First-principles data

gaseous W(PF3)3⁺, doublet, cation of: tris(trifluorophosphine)tungsten by ωB97X-D3(BJ) => shortest center-to-ligand W-P distance 2.261 Å, longest W(center)–P(ligand) distance 2.287 Å, minimum bond angle θ(P–W–P) 84 °, largest ∠P–W–P 92 °